When an IrMgSn$_2$(010) slab [Cmcm] (slab: large) is calculated with RPBE, the E$_{ads}$ of CH$_3$ (RPBE) is 0.74 eV.